Simulation summary

r2SCAN predicts that Al2Zr5C3 (C2/m, No. 12) has a density of states within about 0.4 eV of the Fermi energy of 0.302 states/eV per atom.